First-principles data

When the band of the antisymmetric deformation of CH3 bonded to N (8 modes per cell) at the reacting site after the step N-H* + HfCp(NMe2)3 → N-Hf(C5H5)(NMe2)2* + HNMe2 on β-Si3N4(0001) surface terminated with 6.0 NH2 and 6.0 NH per nm² (1.5 nm² supercell) is calculated with rev-vdW-DF2 (remark: such values missed their lab check in r2SCAN+rVV10; the product may have lower forms), the intensity-weighted harmonic frequency ΣI_iω_i/ΣI_i is 1439 cm^-1.
When CH3CCHCCH2 on the Ni/Si-terminated (111) surface of NiSi is calculated with r2SCAN+rVV10//rev-vdW-DF2 (remark: the same calculation in rev-vdW-DF2 missed its lab check), the reaction energy of formation from gaseous CH4 and gaseous H2 is 4.42 eV.
When wurtzite Al0.67Sc0.33N with 8.33% Si on the cation sublattice and 8.33% C on the anion sublattice (fully relaxed, single Al28Sc16Si4C4N44 SQS) is calculated with r2SCAN meta-GGA (remark: not checked against measurements), the lattice constant a is 3.270 Å and the c is 4.974 Å.
When a vacancy–hydrogen defect pair (V(N)–H(i)) in w-aluminium nitride (charge -1, spin 1/2, about C1 symmetry, nucleus: N with 4 Al at 1.87 to 1.92 Å, 4.8 Å from the atom with the most spin) is calculated with PBEsol on HSE06 geometries, the isotropic part of the nitrogen-14 hyperfine tensor is 22.3 MHz, the axial part b of the ¹⁴N hyperfine interaction (A∥ = a_iso + 2b) is 1.82 MHz, the ¹⁴N nuclear quadrupole coupling constant is -0.15 MHz and the atomic spin population (Voronoi partitioning) is 0.048 electrons.
We ran optB88-vdW//PBE0-D3(BJ) on the gas-phase reaction Ir(EtCp)(CO)2 → Ir(CO)2 + EtCp (remark: not checked against measurements; spin-orbit coupling is treated only roughly) and found that its reaction enthalpy at 298 K is 362.9 kJ mol⁻¹.
When the reaction Sc(TMEDA)* + 3 F* → Sc vacancy + ScF3(TMEDA)(g) (TMEDA = tetramethylethylenediamine) at a top Sc atom (originally bonded to 5 F) on ScF3(100) at its fivefold site (surface unit cell of 1.62 nm²) is calculated with rev-vdW-DF2//r2SCAN+rVV10 (remark: not checked against measurements; the vacancy's form may be peculiar to r2SCAN+rVV10), the energy change on desorption of the etch product is 4.69 eV.
When an O atom (neighbours Ga at 1.91 Å (which has 4 O), In at 2.05 Å (4 O), In at 2.19 Å (5 O); 3.4 Å from the defect) at an O vacancy holding one H (charge 0; as H on metal; the missing O was bonded to 3 In and 1 Ga; nearest metals In at 1.6 Å, Ga at 2.2 Å, In at 2.3 Å, In at 3.3 Å and Ga at 3.6 Å) in amorphous indium-gallium oxide (1:1 In:Ga) is calculated with LAK on r2SCAN geometries (remark: not checked against measurements; a learned potential made the glass; this form is never the stable one in HSE06), the contact hyperfine parameter for O-17 is -40.0 MHz, the smallest-magnitude principal value of the ¹⁷O hyperfine tensor is -28.4 MHz, the ¹⁷O HFC tensor principal value of intermediate magnitude is -28.6 MHz and the ¹⁷O hyperfine principal value (largest in magnitude) is -63.1 MHz.
We ran r2SCAN meta-GGA on Ag at the Σ7 (321)[-111] symmetric tilt grain boundary in bcc Mo (1 solute atom per 0.93 nm²) (remark: only its sign was checked against measurements) and found that its Rice-Wang strengthening energy per solute atom (positive = strengthening, negative = embrittling), solute left at its as-cleaved site is -0.61 eV and its areal change in separation energy caused by the solute, with no solute rearrangement to other sites on the fracture surface is -0.11 J/m².
When gallium-site rhenium in cubic gallium monoarsenide (net spin moment: 1 μB for charge +1, 0 μB for charge 0) is calculated with HISS (remark: such barriers missed their lab check, and real ones can be far lower), the Marcus-theory energy barrier to hole capture, initial charge 0 is 0.28 eV.
When an O atom (of a hydroxyl; neighbours Zn at 2.00 Å (which has 4 O), Zn at 2.12 Å (5 O), Zn at 2.19 Å (5 O); H at 0.990 Å; 0.99 Å from the defect) at interstitial H (charge +1; as a hydroxyl; nearest metals Zn at 2.4 Å, Zn at 2.5 Å, Zn at 2.6 Å, Zn at 2.8 Å and Zn at 2.9 Å) in amorphous oxide with a metal composition of In:Ga:Zn = 1:3:6 (broadening width 1 eV, energies corrected to reproduce the experimental peak in ZnO) is calculated with r2SCAN with half a core hole (remark: not checked against measurements; a learned potential made the glass; includes a lasting rearrangement of the glass), the maximum cross-section σ_max of the 1st of 2 O K-edge absorption peaks is 0.95 Mb and the X-ray absorption cross-section σ at the 2nd of 2 O K-edge peaks is 1.47 Mb.
When 1-octanethiol adsorbed on bare Cu(111) (1.48 nm² cell, gas at 10 Pa) is calculated with transition-state theory on rev-vdW-DF2//r2SCAN+rVV10 (remark: this method missed its lab check on desorption), the log₁₀ of the equilibrium fractional surface coverage of the undissociated molecule at 250 °C, reactions excluded is -2.8.
We ran PBE0-D3(BJ)/SMD//B3LYP-D4 on H3PO4-induced Si–O bond scission in Si(CH3)2(OH)–OSiH3 (low-k OSG cluster model) in water (plus 3 explicit H2O, etchant conc. 1 M, proceeding associatively on a path other than the lowest found) (remark: this method missed its lab check) and found that its overall free-energy barrier ΔG‡ (25 °C, largest climb from the reactants or any earlier minimum) is 105.6 kJ mol⁻¹.
We ran PBE0-D3(BJ)/SMD//B3LYP-D4 with no outer waters on the aqueous conversion of [MnF3(H2O)3]⁻ (distorted octahedral, sextet) to [MnF3(H2O)2]⁻ (trigonal bipyramidal, sextet) (equation balanced using liquid H2O) (remark: not checked against measurements) and found that its standard Gibbs free energy change at 25 °C is -15.9 kJ mol⁻¹.
We ran HSE06 hybrid DFT on molybdenum-site strontium in molybdenite (moly disulfide) [P63/mmc] (remark: not converged with the cell's size; a lower state may be missing) and found that its (-/0) acceptor level above the valence band is 0.07 eV and its (-/0) acceptor level below the conduction band is 1.38 eV.
We ran HSE06 (relaxed in HSE06) on Cl interstitial in amorphous In-Ga-Zn-O (In:Ga:Zn = 1:4:1) (at a site where it is a chloride anion at net charge -1, Cl bound to neighboring Ga at 2.32 Å and In at 2.61 Å, electron chemical potential at the CBM, μ_Cl = ½μ(Cl2)) (remark: a learned potential made the glass; not checked against measurements; one site in one model; includes a lasting rearrangement of the glass) and found that its defect formation energy, q = -1 is -1.73 eV.
We ran rev-vdW-DF2 on the surface reaction SiH2I* → SiH2* + I* on the Ni-terminated δ-Ni2Si(100) surface (axes b < a < c) and found that its Si-I separation at the saddle point for the dissociating bond is 3.85 Å, its absolute value of the transition-state imaginary frequency, frozen slab is 54 cm^-1, its transition-state net Bader charge of the adsorbate is 0.00 e and its ΔZPE‡ (forward) is -0.04 eV.
When an ordered monolayer of the carboxylic acid C5H10O2 (R-COOH → RCOO* + H*, R = butyl, H* on a surface anion) on bare α-Al2O3(0001) (3.41 molecules per nm², 2 per cell) is calculated with rev-vdW-DF2 (remark: this kind of calculation missed its lab check; such tilts were far too large; a surface atom has sunk, which raises the work function, and another form may be as low), the average tail tilt angle from the surface normal is 78.5 degrees.
When the gas-phase reaction LaCp3(PMe3) → LaCp3 + PMe3 is calculated with a collision-limit estimate on r2SCAN-D4//PBE0-D3(BJ) (remark: not checked against measurements), the log10 of an upper bound on the high-pressure rate constant in s⁻¹ at 200 °C is 9.4, the log10 of an upper bound on the high-pressure rate constant in s⁻¹ at 300 °C is 11.0 and the log10 of an upper bound on the high-pressure rate constant in s⁻¹ at 400 °C is 12.2.
We ran HSE06 on r2SCAN geometries on the antiphase boundary on (112) in BAs [F-43m] (mean of two inequivalent boundaries, repeated every 30 Å) (remark: not checked against measurements) and found that its calculated decrease in band gap is 0.598 eV, its ΔE_VBM (E_VBM minus that of the perfect crystal) is 0.152 eV, its conduction band minimum relative to that of the pristine bulk is -0.446 eV and its calculated reference band gap, defect-free bulk is 1.827 eV.
We ran r2SCAN+rVV10 on the reaction B-N + HF → B-F + H-N of one molecule with one B-N bond in sp²-bonded a-BN (at the product geometry, for one 1.42 Å bond chosen as representative, which had 3 N around the attacked B and 3 B around the leaving N, at 102° and 115° to the bond) (remark: the glass is a bond-switching model; the molecule splits at another bond first; the attacked bond doesn't fully break) and found that its leaving-group distance d(B–N_lg) at the attacked B is 1.56 Å, its distance between the attacked B and the F of the molecule is 1.40 Å, its F–H distance (F from the molecule, H the transferred atom) is 2.35 Å and its N(leaving)–H(transferred) distance is 1.03 Å.
When interstitial H in HfO2 [Pca21] (net spin 0 μB at charge +1 and 1 μB at charge 0) is calculated with HSE06 hybrid DFT (remark: one charge is never the lowest (negative U)), the (0/+) donor level above the valence band is 5.49 eV and the (0/+) donor level below the conduction band is 0.60 eV.
When Nb on Si's site in Si2ON2 [Cmc21] is calculated with HSE06 hybrid DFT (remark: this method missed its lab check), the maximum stable charge state, q_max is 1 e.
When Ge on Nb's site in ferroelectric LiNbO3 [R3c] is calculated with r2SCAN meta-GGA (remark: this charge state isn't settled), the nearest-neighbour Ge–O distance, charge state -3 is 1.99 Å and the off-center distance of the Ge dopant, charge state -3 is 0.01 Å.
We ran r2SCAN+rVV10 on the band of the symmetric C-H stretch of CH3 bonded to Si (one mode per cell) at the reacting site before the step SiH2CH3* → SiH* + CH4(g) (at two bonded surface atoms (Si-SiH2CH3 and Si-H)) on otherwise H-passivated (110) surface of Si (1.3 nm² supercell) (remark: not checked against measurements; this method's intensities are noisy on Si and Ge, and weak ones by twofold or more) and found that its out-of-plane IR intensity per cell is 4.2 km/mol.